Li2Ge3ON4 (space group Cm, #8)
functional: r²SCAN+rVV10
E_form: -0.81 eV atom⁻¹

LaNiZnSi2 (space group I-4m2)
functional: PBEsol
room-temperature resistivity: 18.2 μΩ·cm